Formula; Space group; System; Theory; Result
W2MnFe3; P63/mmc; -; r²SCAN; "maximum magnetic moment on an individual atom 2.97 Bohr magnetons; volume magnetization μ_0M 0.33 T; magnitude of the spin polarisation P at the Fermi energy 21 %; lowest energy among non-FM spin configurations, referenced to FM -58 meV per magnetic atom"
Nd(OH)3·2H2O; Pnma; -; r2SCAN+rVV10; "mass density 3.32 g cm⁻³; formation energy with respect to competing phases 55 meV per atom"
Co2Mn3O8; R3m; -; r2SCAN+U; net spin moment 0.2 Bohr magnetons per atom
Ti3Mn3BP2; P-62m; without spin polarization; r²SCAN; cell volume per atom 12 A^3/atom